Crystal	Space group	Case	Theory	Theoretical lowest direct band-gap energy E_dir [eV]
HfTiPt2Se8	C2	sheet, 1 layer	HISS	1.732